First-principles data

Co2BeAl (space group Fm-3m)
functional: DFT-PBEsol
formation energy: -0.43 eV per atom

RbYO2 (space group R-3m)
functional: r2SCAN+rVV10
formation energy: -3.02 eV per atom

TiWRe2 (space group Fm-3m)
functional: DFT-r2SCAN
formation energy: -0.40 eV per atom

Ac2CoInO6 (space group R-3)
functional: r2SCAN+U
formation energy: -2.68 eV per atom